Computed values

crystal  symmetry  functional  result
Sr2Cu3GaSn4  P-4m2  DFT (r2SCAN)  volume-normalised absorption cross-section of a small spherical particle in water over 400–700 nm 15 μm²/μm³; volume-normalised absorption cross-section of a small spherical particle in water over 700–1350 nm 7.5 μm²/μm³
hexagonal Co3Mo4  P6/mmm  DFT (r2SCAN)  N(E_F) 0.72 per eV per atom
rhombohedral ZrBi3Rb3S8  R-3m  r2SCAN+rVV10  Rb 4p PDOS per atom integrated over occupied states 6.0; occupied Rb 4p band center relative to the valence band maximum -10.54 eV; Bi 6s PDOS per atom integrated over occupied states 2.0; occupied Bi 6s band center relative to the valence band maximum -9.64 eV; Bi 6p PDOS per atom integrated over occupied states 2.1; Zr 4d PDOS per atom integrated over occupied states 2.5
tetragonal MnGeON  P4/nmm  r2SCAN+rVV10  α_s (opaque sample) 72 %; VLT (10 nm film) 51 %; spectral width of the hyperbolic regime 0.00 eV; mean ε2 over 800–2500 nm (interband only, no Drude term) 4.0
CsRb2TaPo4  I-42m  r2SCAN+rVV10  calculated E_g (direct) 1.31 eV; bandgap calculated with spin–orbit coupling (SOC) 0.89 eV; calculated E_g^dir (with SOC) 0.89 eV
tetragonal Ta4S9Br8  I4mm  r2SCAN+rVV10  formation energy -0.9 eV per atom
monoclinic Ir3MgP2  C2/m  DFT (r2SCAN)  imaginary part of the interband dielectric function at 3 eV 16; imaginary part of the interband dielectric function at 5 eV 9.8
stannite-type SnCoCu2Se4  -  DFT (r2SCAN)  Bader volume averaged over Cu sites 15.1 Å3; Bader volume averaged over Co sites 14.6 Å3; Bader volume averaged over Sn sites 21.9 Å3; Bader volume averaged over Se sites 28.6 Å3